{"formula": "NbW3", "sg": "Pm-3n", "xc": "RPA@r2SCAN", "formation energy [eV per atom]": 0.21}